First-principles data

We ran GGA-PBEsol on AlN (wurtzite), Ca content 8.33% and Ge content 8.33% of cation sites (fully relaxed, single Al₄₀Ca₄Ge₄N₄₈ SQS) (remark: the same calculation in r2SCAN+rVV10 missed its lab check) and found that its high-frequency dielectric constant perpendicular to the c axis is 4.85 and its ε∞,∥ is 5.05. When the gas-phase dissociative ionization e⁻ + Au(PH3) → Au⁺ + PH3 + 2 e⁻ is calculated with ωB97M-V//ωB97X-D3(BJ) (remark: not checked against measurements; unsure, as CCSD(T) disagrees), the reaction threshold energy from thermochemistry at 0 K is 9.63 eV.